First-principles data

Task: estimate the transition-state theory on rev-vdW-DF2//r2SCAN+rVV10 result for the reaction O-H* + SiH3Cl → O-SiH2Cl* + H2 on methyl-terminated amorphous SiO$_2$ with residual OH (2.8 Si-CH$_3$ and 1.4 OH per nm²), a model of SiOCH (surface cell area 1.45 nm², p = 10 Pa) (remark: this method missed its lab check on sticking probabilities; one patch of a glass that a learned potential made; the slab may have a lower form; with estimated vibrations).
Answer: log10 of net reaction events per site per second at 150 °C, disregarding competing reactions -12.4, log10 of net reaction events per site per second at 250 °C, disregarding competing reactions -9.9, log10 of net reaction events per site per second at 350 °C, disregarding competing reactions -8.2 and log10 of net reaction events per site per second at 450 °C, disregarding competing reactions -7.0

Task: estimate the transition-state theory on HSE06-D3(BJ)//r2SCAN+rVV10 result for the reaction O-H* + Hf(NMe2)4 → O-Hf(NMe2)3* + HNMe2 (Hf(NMe2)4 = tetrakis(dimethylamido)hafnium) at a full inhibitor layer of butanethiol (bound by BuSH + OH* → C4H9S* + H2O; 3.0 per nm²), less one molecule per cell, on hydroxylated m-ZrO$_2$($\bar{1}$11) with 4.5 bridging OH/nm² (surface cell area 1.33 nm², p = 10 Pa) (remark: not checked against measurements; an unconfirmed saddle; the separated products may be too high; with estimated vibrations).
Answer: log10 of net reaction events per site per second at 150 °C, disregarding competing reactions 2.2, log10 of net reaction events per site per second at 250 °C, disregarding competing reactions 0.2 and log10 of net reaction events per site per second at 350 °C, disregarding competing reactions -1.1

Q: What does transition-state theory on rev-vdW-DF2//r2SCAN+rVV10 give for the reaction RuO4 → RuO3* + O* at a full inhibitor layer of trimethoxy(propyl)silane (bound by Si(nPr)(OMe)3 → SiC5H13O2* + CH3O*; 1.7 per nm²), less one molecule per cell, on bare (100) face of TiN (surface cell area 1.78 nm², p = 10 Pa) (remark: not checked against measurements; from a constrained structure, not a true saddle; its electronic state is in doubt; other bonds change too; with estimated vibrations)?
A: The log10 of net reaction events per site per second at 150 °C, disregarding competing reactions is 4.3, the log10 of net reaction events per site per second at 250 °C, disregarding competing reactions is 4.3 and the log10 of net reaction events per site per second at 350 °C, disregarding competing reactions is 4.2.

Q: What does transition-state theory on ωB97M-V//r2SCAN+rVV10 give for the reaction [C5H7O2]* + Mo(cht)(CO)3 → [C5H7O2]Mo(cht)(CO)2* + CO (Mo(cht)(CO)3 = tricarbonyl(cycloheptatriene)molybdenum) at a full inhibitor layer of acetylacetone (enol) (bound by Hacac + NH2* → C5H7O2* + NH3; 3.4 per nm²), less one molecule per cell, on amorphous Si3N4 with 4.3 NH2 and 4.3 NH per nm² (1.16 nm² cell, gas at 10 Pa) (remark: not checked against measurements; an unconfirmed saddle; its edge-sharing tetrahedra may be unusually reactive; one patch of a glass that a learned potential made; the slab has a lower form; with estimated vibrations)?
A: The log10 of net reaction events per site per second at 150 °C, disregarding competing reactions is -11.5, the log10 of net reaction events per site per second at 250 °C, disregarding competing reactions is -9.4 and the log10 of net reaction events per site per second at 350 °C, disregarding competing reactions is -8.0.

Task: estimate the transition-state theory on rev-vdW-DF2//r2SCAN+rVV10 result for the reaction Ru(tmm)(CO)3 → Ru(tmm)(CO)2* + CO* (Ru(tmm)(CO)3 = tricarbonyl(trimethylenemethane)ruthenium) at a full inhibitor layer of aniline (bound by aniline → aniline*; 1.8 per nm²), less one molecule per cell, on bare Pt(111) (1.67 nm² cell, gas at 10 Pa) (remark: not checked against measurements; the product can fall back, so it assumes a further step that takes 1 s; with estimated vibrations).
Answer: log10 of net reaction events per site per second at 150 °C, disregarding competing reactions 2.4, log10 of net reaction events per site per second at 250 °C, disregarding competing reactions 2.2 and log10 of net reaction events per site per second at 350 °C, disregarding competing reactions 2.1

Q: What does transition-state theory on rev-vdW-DF2//r2SCAN+rVV10 give for the reaction Ru(PhEt)(Et-chd) → Ru(PhEt)* + Et-chd (Ru(PhEt)(Et-chd) = (1-ethyl-1,4-cyclohexadiene)(ethylbenzene)ruthenium) on a-Ta$_2$O$_5$ slab with 4.7 surface OH per nm² (surface cell area 1.27 nm², p = 10 Pa) (remark: this method missed its lab check on sticking probabilities; a lower path may exist; a structure isn't fully relaxed; one patch of a glass that a learned potential made; the saddle may be that of another motion; the slab has a lower form; with estimated vibrations)?
A: The log10 of net reaction events per site per second at 150 °C, disregarding competing reactions is -22.0, the log10 of net reaction events per site per second at 250 °C, disregarding competing reactions is -18.3, the log10 of net reaction events per site per second at 350 °C, disregarding competing reactions is -15.9 and the log10 of net reaction events per site per second at 450 °C, disregarding competing reactions is -14.1.

Task: estimate the transition-state theory on rev-vdW-DF2//r2SCAN+rVV10 result for the reaction HfCpCl3 → C5H4Cl3Hf* + H* (by C-H scission; HfCpCl3 = trichloro(cyclopentadienyl)hafnium) at a full inhibitor layer of bis(dimethylamino)dimethylsilane (bound by SiMe2(NMe2)2 → SiC6H17N2* + ½ H2; 1.9 per nm²) on bare Ru(0001) slab (surface cell area 1.57 nm², p = 10 Pa) (remark: not checked against measurements; assumes that the H is carried off; the inhibitors move aside, over an unknown barrier; with estimated vibrations).
Answer: log10 of net reaction events per site per second at 150 °C, disregarding competing reactions -10.7, log10 of net reaction events per site per second at 250 °C, disregarding competing reactions -9.0 and log10 of net reaction events per site per second at 350 °C, disregarding competing reactions -7.9

Q: What does transition-state theory on optB88-vdW//r2SCAN+rVV10 give for the reaction O-H* + HfCp2Cl2 → O-Hf(C5H5)2Cl* + HCl (HfCp2Cl2 = dichlorobis(cyclopentadienyl)hafnium) at a full inhibitor layer of butanethiol (bound by BuSH + OH* → C4H9S* + H2O; 3.3 per nm²), less one molecule per cell, on a-HfO$_2$ slab with 6.7 surface OH per nm² (surface cell area 1.19 nm², p = 10 Pa) (remark: not checked against measurements; from a constrained structure, not a true saddle; one patch of a glass that a learned potential made; with estimated vibrations)?
A: The log10 of net reaction events per site per second at 150 °C, disregarding competing reactions is 4.1, the log10 of net reaction events per site per second at 250 °C, disregarding competing reactions is 4.1 and the log10 of net reaction events per site per second at 350 °C, disregarding competing reactions is 4.0.

Task: estimate the transition-state theory on optB88-vdW//r2SCAN+rVV10 result for the reaction AlMe3 → C3H8Al* + H* (by C-H scission; AlMe3 = trimethylaluminium) at a full inhibitor layer of butanethiol (bound by BuSH → C4H9S* + ½ H2; 6.1 per nm²) on bare Cu(111) slab (surface cell area 1.48 nm², p = 10 Pa) (remark: not checked against measurements; a structure isn't fully relaxed; from a constrained structure, not a true saddle; includes a rearrangement of the surface; the final products' energy is unknown; the inhibitors move aside, over an unknown barrier; with estimated vibrations).
Answer: log10 of net reaction events per site per second at 150 °C, disregarding competing reactions -33.1, log10 of net reaction events per site per second at 250 °C, disregarding competing reactions -26.8 and log10 of net reaction events per site per second at 350 °C, disregarding competing reactions -22.6

Task: estimate the transition-state theory on optB88-vdW//r2SCAN+rVV10 result for the reaction NH2* + BuSH → SBu* + NH3 (BuSH = butanethiol) on AlN(0001) slab in which three of every four top aluminum atoms carry NH$_2$ and the fourth carries NH$_3$ (surface cell area 1.00 nm², p = 10 Pa) (remark: r2SCAN+rVV10 missed its lab check on sticking probabilities; the polar slab has an unscreened field; the saddle may be that of another motion).
Answer: log10 of net reaction events per site per second at 150 °C, disregarding competing reactions -16.4, log10 of net reaction events per site per second at 250 °C, disregarding competing reactions -13.3, log10 of net reaction events per site per second at 350 °C, disregarding competing reactions -11.1 and log10 of net reaction events per site per second at 450 °C, disregarding competing reactions -9.5

Task: estimate the transition-state theory on optB88-vdW//r2SCAN+rVV10 result for the reaction [C2H3O2]* + HfCp(OMe)3 → OMe* + [C2H3O2]Hf(C5H5)(OMe)2* (HfCp(OMe)3 = (cyclopentadienyl)trimethoxohafnium) at a full inhibitor layer of acetic acid (bound by AcOH → C2H3O2* + ½ H2; 7.4 per nm²) on bare W(110) slab (surface cell area 1.48 nm², p = 10 Pa) (remark: not checked against measurements; from a constrained structure, not a true saddle; the final products' energy is unknown; with estimated vibrations).
Answer: log10 of net reaction events per site per second at 150 °C, disregarding competing reactions -61.5, log10 of net reaction events per site per second at 250 °C, disregarding competing reactions -51.2 and log10 of net reaction events per site per second at 350 °C, disregarding competing reactions -44.1

Q: What does transition-state theory on rev-vdW-DF2//r2SCAN+rVV10 give for the reaction O-H* + HfCl4 → O-HfCl3* + HCl at a full inhibitor layer of 3-hexyne (bound by hexyne + H* → C6H11*; 2.8 per nm²), less one molecule per cell, on OH-covered Cu$_2$O(100) (5.6 bridging OH per nm²), a model for native Cu oxide (surface cell area 1.43 nm², p = 10 Pa) (remark: not checked against measurements; an unconfirmed saddle; other bonds change too; with estimated vibrations)?
A: The log10 of net reaction events per site per second at 150 °C, disregarding competing reactions is 4.2, the log10 of net reaction events per site per second at 250 °C, disregarding competing reactions is 4.1 and the log10 of net reaction events per site per second at 350 °C, disregarding competing reactions is 4.1.

Task: estimate the transition-state theory on rev-vdW-DF2//r2SCAN+rVV10 result for the reaction Mo(cht)(CO)3 → Mo(cht)(CO)2* + CO (Mo(cht)(CO)3 = tricarbonyl(cycloheptatriene)molybdenum) at a full inhibitor layer of (dimethylamino)trimethylsilane (bound by SiMe3(NMe2) + H* → SiC3H9* + C2H7N; 2.7 per nm²), less one molecule per cell, on a-Al$_2$O$_3$ slab with 7.2 surface OH per nm² (surface cell area 1.11 nm², p = 10 Pa) (remark: not checked against measurements; an unconfirmed saddle; one patch of a glass that a learned potential made; the slab has a lower form; with estimated vibrations).
Answer: log10 of net reaction events per site per second at 150 °C, disregarding competing reactions -14.0, log10 of net reaction events per site per second at 250 °C, disregarding competing reactions -11.9 and log10 of net reaction events per site per second at 350 °C, disregarding competing reactions -10.4

Task: estimate the transition-state theory on rev-vdW-DF2//r2SCAN+rVV10 result for the reaction Mo(NtBu)2(NMe2)2 → C12H29MoN4* + H* (by C-H scission; Mo(NtBu)2(NMe2)2 = bis(tert-butylimido)bis(dimethylamido)molybdenum) on bare Mo(110) (1.54 nm² cell, gas at 10 Pa) (remark: this method missed its lab check on sticking probabilities; a lower path may exist; with estimated vibrations).
Answer: log10 of net reaction events per site per second at 150 °C, disregarding competing reactions 4.1, log10 of net reaction events per site per second at 250 °C, disregarding competing reactions 4.1, log10 of net reaction events per site per second at 350 °C, disregarding competing reactions 4.1 and log10 of net reaction events per site per second at 450 °C, disregarding competing reactions 4.0

Q: What does transition-state theory on r2SCAN+rVV10 give for the reaction PH3 → PH2* + H* (opening one of the surface's Si-Si bonds) on H-capped silicon (100)-(2×1) surface, one H on each atom of the dimers (surface cell area 1.18 nm², p = 10 Pa) (remark: this method missed its lab check on sticking probabilities; the product can fall back, so it assumes a further step that takes 1 s)?
A: The log10 of net reaction events per site per second at 150 °C, disregarding competing reactions is -14.9, the log10 of net reaction events per site per second at 250 °C, disregarding competing reactions is -11.8, the log10 of net reaction events per site per second at 350 °C, disregarding competing reactions is -9.7 and the log10 of net reaction events per site per second at 450 °C, disregarding competing reactions is -9.2.